formula; case; method; remark; total energy referenced to the bulk P63mc wurtzite crystal and isolated H₂O molecules (T = 0 K) [meV per cation]
a free-standing (11-20) film of 10 cation layers cut from wurtzite (P63mc) GaN; with 4 H2O taken up on each face per 29 Å² cell; one-shot HSE06 on r2SCAN+rVV10 orbitals and geometries; not checked against measurements; -232.0